Computed values

At the r2SCAN level, double perovskite CaO6Sr2Te shows a first moment of the normalized strontium partial phonon density of states of 129 cm^-1, a first moment of the normalized calcium partial phonon density of states of 262 cm^-1, a first moment of the normalized tellurium partial phonon density of states of 265 cm^-1 and a first moment of the normalized oxygen partial phonon density of states of 415 cm^-1.